Within r2SCAN+D4, orthorhombic CuC₄N₃ in Ima2 is found to have a lowest optical vibration at Γ of 62 cm⁻¹ and a highest vibration at Γ, with the longitudinal shift of 2295 cm⁻¹.

BaPaP2 in R-3m was studied in r²SCAN (remark: the magnetic order is undecided), where its net magnetic moment equals 0.00 μB/atom.

Within r²SCAN, hexagonal Sr₂Mn₂CuAs₃ in P6₃/mmc is found to have a mean electron effective mass of 1.08 m_e.

Within r²SCAN, thoreaulite (SnTa₂O₆) is found to have a density of 8.20 g/cm³, an energy above competing phases of -28 meV/atom and a cohesive energy of 6.77 eV/atom.